DFT results

Co3PtCu (space group No. 160) / EAM (force field) / softest optical mode frequency at q = 0 (negative if unstable): 55.93 cm⁻¹
TiWSi4 (space group No. 129) / MACE-MPA-0 (machine-learned potential) / softest optical mode frequency at q = 0 (negative if unstable): 87.30 cm⁻¹
Ga4BNAs4 (space group No. 44) / PET-OMAD-S (machine-learned potential) / softest optical mode frequency at q = 0 (negative if unstable): -626.4 cm⁻¹
CoRhNi4Zn2C2 (space group I4/mmm) / PET-OMat-S (machine-learned potential) / softest optical mode frequency at q = 0 (negative if unstable): 60.97 cm⁻¹
MnCo7 (space group No. 187) / PBEsol (remark: doubtful) / softest optical mode frequency at q = 0 (negative if unstable): 148.3 cm⁻¹
NiCrSb2 (space group P63/mmc) / MACE-MPA-0 (machine-learned potential) (remark: not the ground state) / softest optical mode frequency at q = 0 (negative if unstable): 47.81 cm⁻¹
LaMnAl6 (space group No. 123) / LDA / softest optical mode frequency at q = 0 (negative if unstable): 86.84 cm⁻¹
TiNi2Ga (space group P4/mmm) / PET-OMat-S (machine-learned potential) / softest optical mode frequency at q = 0 (negative if unstable): 133.6 cm⁻¹
GaB3N4 (space group No. 44) / GFN1-xTB (tight binding) (remark: doubtful: it relaxed to a cell whose proportions differ from the given one's by over 8%) / softest optical mode frequency at q = 0 (negative if unstable): -299.1 cm⁻¹
tetragonal calcium titanate, uniaxial strain ∥ [110]: -1.5% / r2SCAN / softest optical mode frequency at q = 0 (negative if unstable): -100.1 cm⁻¹
CdAl8 (space group No. 139) / PET-MAD-S 1.6 (machine-learned potential) / softest optical mode frequency at q = 0 (negative if unstable): 92.41 cm⁻¹
tin selenide (SnSe), sheet / PBEsol / softest optical mode frequency at q = 0 (negative if unstable): 30.61 cm⁻¹
LiIn2AsS2 (space group No. 119) / PET-MAD-S 1.6+D3(BJ) (machine-learned potential) / softest optical mode frequency at q = 0 (negative if unstable): 56.02 cm⁻¹
CdSn5Te6 (space group No. 12) / MACE-MPA-0 (machine-learned potential) / softest optical mode frequency at q = 0 (negative if unstable): 21.13 cm⁻¹
NbIrPb (space group F-43m) / PET-OMat-S (machine-learned potential) / softest optical mode frequency at q = 0 (negative if unstable): 153.9 cm⁻¹
CaTiNb2O8 (space group No. 119) / MACE-MPA-0 (machine-learned potential) / softest optical mode frequency at q = 0 (negative if unstable): -201.8 cm⁻¹
Zr3Ni4Ge4 (space group No. 71) / PET-OMat-S (machine-learned potential) / softest optical mode frequency at q = 0 (negative if unstable): 68.31 cm⁻¹
Cd3Zn3Se5Te (space group No. 156) / Stillinger-Weber (force field) / softest optical mode frequency at q = 0 (negative if unstable): 30.76 cm⁻¹
RhCo5 (space group No. 189) / PET-OMat-S (machine-learned potential) / softest optical mode frequency at q = 0 (negative if unstable): 153.9 cm⁻¹
Lu2AsTe (space group No. 194) / MACE-MPA-0 (machine-learned potential) / softest optical mode frequency at q = 0 (negative if unstable): 37.23 cm⁻¹
NbVZr2Ti4As4 (space group No. 38) / MACE-MPA-0 (machine-learned potential) / softest optical mode frequency at q = 0 (negative if unstable): 60.17 cm⁻¹
USb2O6 (space group No. 164) / PBEsol / softest optical mode frequency at q = 0 (negative if unstable): -57.64 cm⁻¹
In3Ga2P2As3 (space group No. 8) / MACE-MPA-0 (machine-learned potential) / softest optical mode frequency at q = 0 (negative if unstable): 54.08 cm⁻¹
BaCu2S2 (space group No. 139) / PBEsol / softest optical mode frequency at q = 0 (negative if unstable): 75.41 cm⁻¹
RbAg2TlSe2 (space group P-3m1) / PBEsol / softest optical mode frequency at q = 0 (negative if unstable): 44.95 cm⁻¹
Si (space group C2/m) / r2SCAN / softest optical mode frequency at q = 0 (negative if unstable): 96.41 cm⁻¹
V4PbSiN2 (space group No. 10) / PET-OMAD-S (machine-learned potential) / softest optical mode frequency at q = 0 (negative if unstable): 67.15 cm⁻¹
MnCo2B4 (space group No. 71) / PET-OMat-S (machine-learned potential) / softest optical mode frequency at q = 0 (negative if unstable): 151.5 cm⁻¹
BaSiSe3 (space group No. 12) / PET-OMat-S (machine-learned potential) / softest optical mode frequency at q = 0 (negative if unstable): 26.14 cm⁻¹
Mg4Sc5Ni (space group No. 123) / MACE-MPA-0 (machine-learned potential) / softest optical mode frequency at q = 0 (negative if unstable): 53.51 cm⁻¹
ScInSe3 (space group No. 11) / PBEsol / softest optical mode frequency at q = 0 (negative if unstable): 22.41 cm⁻¹
Pt2Ni2Ge3Si (space group No. 6) / PET-OMat-S (machine-learned potential) / softest optical mode frequency at q = 0 (negative if unstable): 73.37 cm⁻¹